DFT results

- K2Zn3SiAs4 (space group C222): G₀W₀@r²SCAN, with spin-orbit coupling where it matters, averaged at 300 K, over all directions average electron effective mass (G0W0) 0.265 m0
- Ba4Zr3TiO12 (space group P4/mmm): G₀W₀@r²SCAN, with spin-orbit coupling where it matters, averaged at 300 K, over all directions average electron effective mass (G0W0) 0.855 m0